[harmonic transition-state theory on RPBE//rev-vdW-DF2] *CH₃CH(CH₃)OH → *CH₃C(CH₃)OH + *H on CH₂CHCH₂*-precovered Rh(111), 3.0 CH₂CHCH₂* nm⁻², 1.01 nm² cell (remark: may be too fast, as any rise to the separated fragments isn't counted): log10 of the reaction probability per collision from the gas (300 °C, if the layer doesn't block it) = -22.5
[HSE06] monoclinic hafnium dioxide, O-site S next to a missing O atom (SO–VO), charge +1, spin 1/2, on the O site with 3 Hf at a mean 2.08 Å and the O site with 3 Hf at a mean 2.08 Å, about C1 symmetry, nucleus: Hf with 7 O at 2.04 to 2.24 Å, 3.89 Å from the atom with the most spin (remark: hardly checked against measurements for such a metal; the orbital term is left out, and may be large; the isotropic part lacks core polarization): principal ¹⁷⁷Hf hyperfine value (smallest in size) = 12.5 MHz, principal ¹⁷⁷Hf hyperfine value (middle in size) = 13.2 MHz, principal ¹⁷⁷Hf hyperfine value (largest in size) = 13.9 MHz
[ωB97M-V//ωB97X-D3(BJ)] the gas-phase dissociative ionization e⁻ + Hf(NHtBu)(OMe)3 → Hf(OMe)3 + NHtBu⁺ (rearranged) + 2 e⁻ (remark: not checked against measurements): thermochemical threshold energy at 0 K = 9.26 eV
[HSE06-D3//r²SCAN+rVV10] CoCp(CO)2 adsorbed on fluorinated bixbyite Y2O3(111), with 3.1 bridging F per nm², coverage 0.52 per nm², intact (remark: not checked against measurements): adsorption energy (negative if bound) = -1.35 eV
[HSE06-D3(BJ)//r²SCAN+rVV10] α-cristobalite SiO₂(101) with a single-silanol density of 4.9 nm⁻², reaction O-GeCl3* + H2O → O-GeCl2(OH)* + HCl (co-reactant's ligand exchange; following O-H* + GeCl4 → O-GeCl3* + HCl; the grafted Ge is bonded to one O of the surface), 1.63 nm² cell: lowest unoccupied level of the slab (after the step, with any gaseous product gone, relative to vacuum) = -2.25 eV
[r2SCAN] Zn substituting for Mo at the (112)[1-10] symmetric tilt grain boundary in C11b MoSi2, one solute atom per 0.82 nm² (remark: not checked against measurements): free-surface segregation energy from a substitutional site in bulk MoSi2 (negative if bound) (solute at its most stable site on either fracture surface) = -3.22 eV
[ωB97X-D3(BJ)] gaseous WCl5(OSiMe3), name: pentachloro(trimethylsiloxo)tungsten: largest Cl-W-O angle = 175 degrees
[rev-vdW-DF2] Ir(111), with a quarter layer of O in fcc hollows (2×2), band of the C-C stretch of CH3 bonded to C (mixed with the rock of CH3 bonded to C; bend of CH bonded to two C and Ru; one mode per cell) at the reacting site after the step Ru(EtCp)2 → C14H17Ru* + H* (Ru(EtCp)2 dissociates at a C-H bond of an ethyl's CH3), 1.0 nm² cell (remark: not checked against measurements; the product may have lower forms): infrared intensity (per cell, field normal to the surface) = 0.0 km/mol
[HSE06] hafnium(IV) silicate (I4₁/amd, #141), Hf-site Y (YHf), charge 0, spin 1/2, about C1 symmetry, nucleus: O with 1 Si at 1.66 Å and 2 Hf at 2.11 to 2.82 Å, with the most spin (remark: the defect's images may have set the spin's place): principal ¹⁷O hyperfine value (smallest in size) = 35.6 MHz, principal ¹⁷O hyperfine value (middle in size) = 36.6 MHz, principal ¹⁷O hyperfine value (largest in size) = -236 MHz, core-polarization part of the isotropic ¹⁷O hyperfine coupling = 76.6 MHz
[r²SCAN ΔSCF on HSE06 geometries] non-crystalline Al₂O₃ layer over a non-crystalline In₃GaZn₂O₈ underlayer, In atom (bonded to 4 O at 2.09 to 2.15 Å and 1 F at 2.24 Å; bonded to the added F; 0.7 Å into the amorphous Al2O3 from the interface) at an O vacancy with added F (charge +1; 1.2 Å into the amorphous In3GaZn2O8 from the interface) in a stack (remark: atoms' shifts narrowly missed their lab check; one small model of the interface; includes this model's interface dipole): core-level In 3d binding-energy shift (relative to the mean line inside the amorphous In3GaZn2O8 without the defect) = 1.12 eV
[r2SCAN] amorphous In-Ga-Zn oxide (In:Ga:Zn = 3:2:1), In atom (with a share of the trapped electrons; neighbours O at 2.13, 2.19 and 2.25 Å; nearest metal In at 2.90 Å; 4.35 Å from the defect) at interstitial H (charge -1; as a hydroxyl; nearest metals In at 2.6 Å, Zn at 2.6 Å, In at 2.7 Å, Ga at 2.8 Å and Ga at 3.0 Å) (remark: such values missed their lab check, which had only other elements; a learned potential made the glass; it may ionize in a larger cell; metals trap two of the electrons, and in HSE06 such forms are almost never as stable as charge +1): quadrupole coupling C_Q of ¹¹⁵In = -313 MHz, field-gradient asymmetry η = 0.72
[BEEF-vdW on rev-vdW-DF2 geometries] unpassivated θ-TaN(0001), Ta-terminated, ordered monolayer of the thiol C6H6S (R-SH → RS* + ½ H2, R = phenyl), 4.48 molecules per nm², 2 per cell (remark: not checked against measurements): work function of the uncoated surface = 5.25 eV
[HSE06 on r²SCAN geometries] In-Zn-O in the amorphous phase (In:Zn at. ratio 5:1), O atom (bonded to 3 In; to 4 In without the defect; 3.79 Å from the defect) at an O vacancy holding two H (charge 0; as two H on metals; the missing O was bonded to 3 In; nearest metals In at 2.0 Å, In at 2.1 Å, In at 2.2 Å, In at 3.3 Å and Zn at 3.3 Å) (remark: such values missed their lab check; a learned potential made the glass): quadrupole coupling C_Q of ¹⁷O = 4.57 MHz
[B3LYP-D4/C-PCM] first TS in the Ta-O bond-breaking reaction of HF₂⁻(aq) with the Ta₂O₅ model cluster TaO(OH)₂-OTaO(OH)₂, 3 further explicit waters, etchant at 1 mol/L, a path on which the metal first binds the new group; at this point: Ta-F forms and H transfer: Ta-O distance (bond to the leaving group) = 2.106 Å, magnitude of the imaginary frequency = 84 cm-1, Ta-F distance (forming bond) = 3.032 Å, angle between the forming bond and the bond to the leaving group = 77 degrees
[r²SCAN ΔSCF] amorphous In-Ga-Zn oxide (In:Ga:Zn = 3:1:1), Zn atom (neighbours O at 1.84, 1.93, 1.94 and 2.10 Å; nearest metal Ga at 2.89 Å; 2.39 Å from the defect) at an O vacancy (charge +2; the missing O was bonded to 1 In, 1 Ga and 1 Zn; nearest metals In at 2.1 Å, Ga at 2.1 Å, Zn at 2.4 Å, In at 3.2 Å and Ga at 3.3 Å) (remark: not checked against measurements; a learned potential made the glass; without the cell's charged background, about 0.2 eV higher per unit of positive charge): core-level Zn 2p binding-energy shift (relative to its element's mean in the defect-free film) = 0.15 eV
[ωB97M-V//ωB97X-D3(BJ)] gaseous Sc(tBu)Cl2, name: (tert-butyl)dichloroscandium: C 2p share of the orbital emptied by vertical ionization = 57 %, Sc 3d share of the orbital emptied by vertical ionization = 15 %, H 1s share of the orbital emptied by vertical ionization = 15 %, share of the orbital emptied by vertical ionization that lies outside the free atoms' occupied shells = 7 %, root-mean-square radius of the orbital emptied by vertical ionization = 1.7 Å
[optB86b-vdW] 6L WS₂ with AbA-BcB-CaC-AbA-CaC-BcB stacking, sites lettered from the bottom, anions in capitals (remark: not checked against measurements): valence band maximum relative to the vacuum above = -5.243 eV, conduction band minimum relative to the vacuum above = -4.182 eV
[DD-r²SCAN] wurtzite GaN (P63mc), Fe on Ga's site next to Zn on Ga's site, in its lowest form at each charge (remark: not checked against measurements): relaxation volume (charge -1, Fermi level at the valence band top) = 3.0 Å³, relaxation volume (charge -1, Fermi level at the conduction band bottom) = -3.0 Å³, slope of the formation energy with tensile biaxial strain in the (001) plane (charge -1, Fermi level at the valence band top) = -41 meV/%, slope of the formation energy with tensile strain under uniaxial stress along [100] (charge -1, Fermi level at the valence band top) = -14 meV/%
[PBEsol on r²SCAN geometries] niobium disilicide (P6₂22, #180), Pd diffusing by the vacancy mechanism, on Nb's site, paired with a vacancy of Nb, rich limits set by the pure elements or spontaneous vacancies, ignoring other compounds (remark: the same calculation in r2SCAN missed its lab check; an upper bound; diffusion in real samples may be far faster): activation energy of diffusion with equilibrium vacancies (Nb-rich) = 8.44 eV, activation energy of diffusion with equilibrium vacancies (Si-rich) = 6.47 eV
[r2SCAN] In-Zn-O in the amorphous phase (In:Zn at. ratio 1:2), Zn atom (bonded to 4 O; 3.61 Å from the defect) at an O vacancy holding two H (charge 0; as two H on metals; the missing O was bonded to 1 In and 3 Zn; nearest metals Zn at 1.9 Å, Zn at 2.0 Å, In at 2.1 Å, Zn at 2.7 Å and Zn at 2.9 Å) (remark: not checked against measurements; a learned potential made the glass; with the core hole its sign may differ): initial-state Zn 1s binding-energy shift (relative to its element's mean in the defect-free film) = 0.05 eV, initial-state Zn 1s binding-energy shift (relative to the same atom without the defect) = 0.02 eV
[r2SCAN] titanium monosilicide (Pnma, #62), Bi diffusing by the vacancy mechanism, on Si's site, paired with a vacancy of Si, axes b < c < a, rich limits set by the pure elements or spontaneous vacancies, ignoring other compounds (remark: this method missed its lab check; an upper bound; diffusion in real samples may be far faster): activation energy of diffusion with equilibrium vacancies (Ti-rich) = 3.65 eV, activation energy of diffusion with equilibrium vacancies (Si-rich) = 5.26 eV
[HSE06] O vacancy with added 2 F near the interface of SiO2 on Si0.5Ge0.5(001) strained to Si, 0.3 Å into the Si0.5Ge0.5 from interface 1 (remark: one site in one model; not checked against measurements): passivation reaction energy (negative if exothermic) exchanging atoms with F2 molecules (Fermi level at mid-gap of Si0.5Ge0.5) = -7.98 eV, passivation reaction energy (negative if exothermic) from 2 HF, releasing H2 (Fermi level at mid-gap of Si0.5Ge0.5) = -2.17 eV
[LC-ωPBE-D3(BJ)/SMD//B3LYP-D4] In(OH)F(H₂O)-NHIn(OH)₂(H₂O) + H₂O₂(aq) In-N bond-cleavage step without O-O scission, on a cluster model of InN, 3 further explicit waters, etchant at 1 mol/L, a path on which the metal first binds the new group (remark: this method missed its lab check; the metal has fewer neighbors than in many solids, so may react far more easily than its film; the metal may hold too few waters; ωB97M-V's barriers on metals are below measured ones; forms with a further bridge, which can be much lower, were left out): Gibbs energy barrier at 25 °C (largest rise from the reactants or any minimum reached first, even off the path) = 69.4 kJ/mol, log10 of the Eyring rate per bond in s⁻¹ (25 °C, 1 mol/L of etchant) = 0.6
[LAK on r²SCAN geometries] amorphous 5:1:6 indium-gallium-zinc oxide, metal with a share of the trapped electrons at an O vacancy holding one H (charge -1; with two electrons trapped on metals) (remark: such values missed their lab check; a learned potential made the glass; most sites may ionize in a larger cell; most sites are probably less stable than at charge +1): size of the quadrupole coupling C_Q of ⁷¹Ga (highest of 5 sites where that is Ga) = 50.4 MHz, scatter (1σ) of the size of the quadrupole coupling C_Q of ⁷¹Ga (over 5 sites where that is Ga) = 13.9 MHz